Calculated properties

pristine W(110) after an uptake of 10.6 O atoms nm⁻², recoil ejection of W from the surface, kick along the outward normal to the W atom, which has 10 W-W and 3 W-O bonds to the surface and lies 1.16 Å below the highest atom, 0.85 nm² cell at 0 K, one trajectory after a recoil of 17.97 eV by r2SCAN molecular dynamics -> magnetisation integrated within the W's atomic spheres at t = 13.65 fs 0.00 Bohr magnetons, magnetisation integrated within the W's atomic spheres at t = 25.17 fs 0.78 Bohr magnetons, magnetisation integrated within the W's atomic spheres at t = 39.76 fs 1.17 Bohr magnetons, magnetisation integrated within the W's atomic spheres at t = 52.59 fs 0.40 Bohr magnetons, magnetisation integrated within the W's atomic spheres at t = 69.16 fs 1.39 Bohr magnetons, magnetisation integrated within the W's atomic spheres at t = 86.98 fs 2.97 Bohr magnetons